When the 102 O atoms in amorphous In-Zn oxide (In:Zn = 5:1) (defect-free, quenched sample 4) is calculated with r2SCAN with semicore states (remark: such values missed their lab check; a learned potential made the glass), the avg. ¹⁷O QCC magnitude (C_Q, all sites) is 3.01 MHz, the average magnitude of C_Q(¹⁷O) for the 26 O atoms bonded to 3 metals is 4.48 MHz and the average magnitude of C_Q(¹⁷O) for the 74 O atoms bonded to 4 metals is 2.50 MHz.

When the 108 O atoms in amorphous In2O3 (defect-free, quenched sample 5) is calculated with LAK on r2SCAN geometries (remark: such values missed their lab check; a learned potential made the glass), the avg. ¹⁷O QCC magnitude (C_Q, all sites) is 2.71 MHz, the average magnitude of C_Q(¹⁷O) for the 30 O atoms bonded to 3 metals is 4.17 MHz and the average magnitude of C_Q(¹⁷O) for the 76 O atoms bonded to 4 metals is 2.15 MHz.

When a-In-Zn-O (cation ratio In:Zn = 2:1) (no defects introduced) is calculated with LAK on r2SCAN geometries (remark: such values missed their lab check; a learned potential made the glass), the ¹⁷O C_Q magnitude averaged over sites and over 8 quenched models is 2.57 MHz, the lowest per-sample mean magnitude of the ¹⁷O nuclear quadrupole coupling constant C_Q across 8 quenched samples is 2.44 MHz, the mean absolute ¹⁷O quadrupolar coupling constant C_Q (maximum of 8 quenched samples) is 2.75 MHz, the 1σ configurational spread of the mean ¹⁷O quadrupole coupling magnitude C_Q among 8 quenched configurations is 0.09 MHz, the mean magnitude of the ⁶⁷Zn nuclear quadrupole coupling constant C_Q, averaged over 8 quenched samples is 21.1 MHz and the lowest average absolute ⁶⁷Zn quadrupole coupling constant C_Q of 8 quenched models is 20.0 MHz.

When the 102 O atoms in a-Ga-Zn-O (cation ratio Ga:Zn = 5:1) (melt-quench model no. 7, without defects) is calculated with r2SCAN with semicore states (remark: such values missed their lab check; a learned potential made the glass), the avg. ¹⁷O QCC magnitude (C_Q, all sites) is 5.24 MHz, the average magnitude of C_Q(¹⁷O) for the 92 O atoms bonded to 3 metals is 5.44 MHz and the average magnitude of C_Q(¹⁷O) for the 9 O atoms bonded to 4 metals is 3.17 MHz.

When the 108 O atoms in amorphous In-Ga oxide (In:Ga = 2:1) (defect-free, quenched sample 7) is calculated with LAK on r2SCAN geometries (remark: such values missed their lab check; a learned potential made the glass), the avg. ¹⁷O QCC magnitude (C_Q, all sites) is 3.40 MHz, the average magnitude of C_Q(¹⁷O) for the 55 O atoms bonded to 3 metals is 4.31 MHz and the average magnitude of C_Q(¹⁷O) for the 52 O atoms bonded to 4 metals is 2.46 MHz.

When the 81 O atoms in a-In-Zn-O (cation ratio In:Zn = 1:3) (melt-quench model no. 6, without defects) is calculated with LAK on r2SCAN geometries (remark: such values missed their lab check; a learned potential made the glass), the avg. ¹⁷O QCC magnitude (C_Q, all sites) is 2.38 MHz, the average magnitude of C_Q(¹⁷O) for the 10 O atoms bonded to 3 metals is 3.42 MHz and the average magnitude of C_Q(¹⁷O) for the 71 O atoms bonded to 4 metals is 2.24 MHz.

When the 98 O atoms in amorphous indium gallium zinc oxide with an atomic ratio of In:Ga:Zn = 3:1:1 (melt-quench model no. 7, without defects) is calculated with LAK on r2SCAN geometries (remark: such values missed their lab check; a learned potential made the glass), the avg. ¹⁷O QCC magnitude (C_Q, all sites) is 3.12 MHz, the average magnitude of C_Q(¹⁷O) for the 35 O atoms bonded to 3 metals is 4.49 MHz and the average magnitude of C_Q(¹⁷O) for the 62 O atoms bonded to 4 metals is 2.37 MHz.